Calculated properties

bare Ni(111), ordered monolayer of the carboxylic acid C13H23F3O2 (R-COOH → RCOO* + ½ H2, R = 12,12,12-trifluorododecyl), 4.81 molecules per nm², 1 per cell | optB88-vdW on rev-vdW-DF2 geometries (remark: not checked against measurements; uncertain by about 0.2 μB) | adsorption-induced change in the spin magnetic moment of the ferromagnetic slab: 0.2 μB per molecule
the reaction SiBr2I2* → SiBr2I* + I* on Si-terminated TiSi(210) (axes b < c < a) | RPBE//rev-vdW-DF2 (remark: an adsorbate has partly split; it probably has a faster way to split; no saddle, as the path falls straight to the products; further bonds break past the saddle) | barrier along the proposed path, relative to the adsorbed reactant: 0.07 eV